First-principles data

At the ωB97M-V//r²SCAN+rVV10 level, the reaction La* + 3 Cl* + 3 CH3COOH(g) → La vacancy + La(CH3COO)3(g) + 3 HCl(g) at a top La atom (originally bonded to 8 Cl) on LaCl3(10-10) (1.96 nm² cell) (remark: r2SCAN+rVV10 missed its lab check on which materials etch) shows an overall reaction energy, normalised to the number of atoms removed of 4.90 eV.

At the RPBE//r²SCAN+rVV10 level, the reaction Zr* + 4 F* + 3 CH4(g) → Zr vacancy + ZrF(CH3)3(g) + 3 HF(g) at a top Zr atom (originally bonded to 6 F; already out on the surface, 6.4 Å from its lattice site) on fluorinated monoclinic ZrO2(-111), with 18.0 F per nm² (in a rebuilt form of the surface, 1.33 nm² cell) (remark: r2SCAN+rVV10 missed its lab check on which materials etch; the last uptake includes an O atom's return to its site; the surface has many rebuilt forms, and lower ones may exist; the surface is metastable, as it has a lower form) shows an overall reaction energy, normalised to the number of atoms removed of 8.15 eV.

According to RPBE//r²SCAN+rVV10, the reaction Sc* + 3 F* + THF(g) → Sc vacancy + ScF3(THF)(g) at a top Sc atom (originally bonded to 5 F) on (100) ScF3 at the fivefold site (1.62 nm² cell) (remark: not checked against measurements; includes a rearrangement of the surface; the vacancy's form may be peculiar to r2SCAN+rVV10) has an overall reaction energy, normalised to the number of atoms removed of 3.54 eV.

At the RPBE//r²SCAN+rVV10 level, the etch reaction CaF2(s) + 2 PMe3(g) → CaF2(PMe3)2(g) of bulk CaF2 in Fm-3m (remark: only r2SCAN+rVV10 has a lab check's verdict) shows an overall reaction energy, normalised to the number of atoms removed of 2.08 eV.

According to HSE06-D3(BJ)//r²SCAN+rVV10, the reaction Al* + 3 F* + 3 CH4(g) → Al vacancy + Al(CH3)3(g) + 3 HF(g) at a top Al atom (originally bonded to 6 F) on α-AlF3(01-12) at its sixfold site (1.92 nm² cell) (remark: r2SCAN+rVV10 missed its lab check on which materials etch) has an overall reaction energy, normalised to the number of atoms removed of 10.88 eV.

According to rev-vdW-DF2//r²SCAN+rVV10, the reaction Mn* + 2 Cl* + 2 HCOOH(g) → Mn vacancy + Mn(HCOO)2(g) + 2 HCl(g) at a top Mn atom (originally bonded to 5 Cl) on MnCl2(10-14) (1.58 nm² cell) (remark: r2SCAN+rVV10 missed its lab check on which materials etch) has an overall reaction energy, normalised to the number of atoms removed of 2.74 eV.

At the r²SCAN+rVV10 level, the reaction Zr* + 4 F* + 3 Hacac(g) → Zr vacancy + ZrF(acac)3(g) + 3 HF(g) at a top Zr atom (originally bonded to 6 F) on amorphous ZrF4 (1.39 nm² cell) (remark: this method missed its lab check on which materials etch; one site of one small amorphous model) shows an overall reaction energy, normalised to the number of atoms removed of 2.77 eV.

According to HSE06-D3(BJ)//r²SCAN+rVV10, the reaction Sn* + 4 F* + 2 CH3OH(g) → Sn vacancy + SnF2(OCH3)2(g) + 2 HF(g) at a top Sn atom (originally bonded to 6 F) on SnF4(001) (1.65 nm² cell) (remark: r2SCAN+rVV10 missed its lab check on which materials etch) has an overall reaction energy, normalised to the number of atoms removed of 4.48 eV.

According to RPBE//r²SCAN+rVV10, the reaction Ca* + 2 HCl(g) + 2 CO(g) → Ca vacancy holding 2 H + CaCl2(CO)2(g) at a top Ca atom (originally bonded to 5 O) on clean CaO(100) slab (1.37 nm² cell) (remark: not checked against measurements) has an overall reaction energy, normalised to the number of atoms removed of -0.87 eV.

According to ωB97M-V//r²SCAN+rVV10, the etch reaction BaF2(s) + 2 PMe3(g) → BaF2(PMe3)2(g) of bulk solid phase of BaF2 in Fm-3m (remark: only r2SCAN+rVV10 has a lab check's verdict) has an overall reaction energy, normalised to the number of atoms removed of 2.96 eV.

According to r²SCAN+rVV10, the etch reaction 1/2 Al2O3(s) + 3 HCl(g) + THF(g) → AlCl3(THF)(g) + 1.5 H2O(g) of bulk solid phase of Al2O3 in R-3c has an overall reaction energy, normalised to the number of atoms removed of -0.13 eV.

According to ωB97M-V//r²SCAN+rVV10, the etch reaction LaF3(s) + 2 PEt3(g) → LaF3(PEt3)2(g) of bulk solid phase of LaF3 in P-3c1 (remark: only r2SCAN+rVV10 has a lab check's verdict) has an overall reaction energy, normalised to the number of atoms removed of 2.98 eV.